{"formula": "Cs2SI2Cl2Br2", "sg": "Fmmm", "xc": "PET-MAD-S 1.6 (machine-learned potential)", "remark": "doubtful: the cell and its end members may not have kept one structure", "ΔE_mix vs. I4/mmm Cs2SCl4Br2 and I4/mmm Cs2SI4Br2 [meV/atom]": -31.03}